Calculated properties

Crystal	Symmetry	Functional	Shear modulus [GPa]	Young's modulus [GPa]
LiInS2	Pna21	DFT (r2SCAN)	18	46